Calculated properties

[MACE-MPA-0 (machine-learned potential)] La2CoAlO6 (P4/mmm), +1% biaxial strain in the (100) plane: energy relative to the unstrained cell = 2.281 meV/atom, mean in-plane stress, positive in tension = 3.142 GPa
[WC] BiFeO3 (R3c), biaxial ε_∥ = -1%, (0001) plane (remark: not the ground state): density of states within about 0.2 eV of the Fermi level = 0.606 states/eV per atom, spin polarisation near the Fermi level = -63.15 %, largest spin moment on one atom = 2.672 μB; vs measured: unstrained BiFeO3 (R3c): ordered moment = 3.75 μB (for Fe)